DFT results

BeNNa (Cmce)
functional: AFQMC on cohesion (with the RPA's size correction)
AFQMC cohesive energy: 3.89 eV atom⁻¹
relative correlation contribution to the cohesive energy: 37 %

BBeNaO3 (P-1)
functional: AFQMC on cohesion (with the RPA's size correction)
AFQMC cohesive energy: 5.80 eV atom⁻¹
relative correlation contribution to the cohesive energy: 26 %

B3CsH8 (Cmcm)
functional: AFQMC on cohesion (with the RPA's size correction)
AFQMC cohesive energy: 3.39 eV atom⁻¹
relative correlation contribution to the cohesive energy: 23 %

Ba3Cl2O4Te (Amm2)
functional: AFQMC on cohesion (with the RPA's size correction)
AFQMC cohesive energy: 4.71 eV atom⁻¹
relative correlation contribution to the cohesive energy: 39 %

As4Si3 (P-43m)
functional: AFQMC on cohesion (with the RPA's size correction)
AFQMC cohesive energy: 3.74 eV atom⁻¹
relative correlation contribution to the cohesive energy: 55 %

antifluorite Be2C
functional: AFQMC on cohesion (with the RPA's size correction)
AFQMC cohesive energy: 5.18 eV atom⁻¹
relative correlation contribution to the cohesive energy: 26 %
measured: cohesive energy 5.12 eV per atom (cubic, atomization energy from thermochemical data at 298 K)

BaGeTeO6 (P312)
functional: AFQMC on cohesion (with the RPA's size correction)
AFQMC cohesive energy: 4.74 eV atom⁻¹
relative correlation contribution to the cohesive energy: 48 %

O5Sb2 (C2/c)
functional: AFQMC on cohesion (with the RPA's size correction)
AFQMC cohesive energy: 4.13 eV atom⁻¹
relative correlation contribution to the cohesive energy: 58 %
measured: cohesive energy 4.2 eV per atom